Calculated properties

Ni(cyclo[CCHCHCHCH])(CH2CHCH2) adsorbed on Ni-terminated δ-Ni2Si(100) (axes b < a < c) by rev-vdW-DF2 → shortest bond from adsorbate Ni to surface Si 2.34 Å, shortest bond from adsorbate Ni to surface Ni 2.62 Å, shortest bond from adsorbate C to surface Ni 2.04 Å, longest C-C bond length within the adsorbate 1.48 Å, longest Ni-C bond length within the adsorbate 2.02 Å
Ni(cyclo[CCHCHCHCH])(NO) adsorbed on Si-terminated NiSi2(111) by rev-vdW-DF2 → shortest bond from adsorbate Ni to surface Si 2.31 Å, shortest bond from adsorbate Ni to surface Ni 2.49 Å, shortest bond from adsorbate C to surface Si 1.87 Å, shortest bond from adsorbate N to surface Si 1.80 Å, shortest bond from adsorbate O to surface Si 1.75 Å, longest Ni-C bond length within the adsorbate 2.23 Å
Ni/Si-terminated NiSi(111) with adsorbed NiCl by rev-vdW-DF2 → shortest bond from adsorbate Ni to surface Si 2.22 Å, shortest bond from adsorbate Ni to surface Ni 2.52 Å, shortest bond from adsorbate Cl to surface Si 2.22 Å, Ni-Cl bond length within the adsorbate 2.31 Å